crystal  space group  case  theory  calculated E_gap [eV]  lab value
K2Li2SrP2  No. 166  -2% (0001) biaxial strain  HSE12s  0.00  -
Pb2Cd2SnSe5  No. 8  at the lattice parameters of Pb2Cd2ZnSe5  HSE06  0.86  -
C20H12F2N4O4  No. 15  -  optB88-vdW  1.46  -
PbCd4S5  No. 44  -  LDA  1.38  -
PbSnSe2  P-1  -  HSE06  1.02  -
In2GaSb3  No. 15  -  HSE06  0.00  -
Ba6ZrO8  No. 225  -  HSE06  4.03  -
BaZrO3  No. 140  [100], [001] shear strain component = +4.5%  HSE06  4.66  unstrained BaZrO3 (cubic perovskite, Pm-3m): band gap 5.3 eV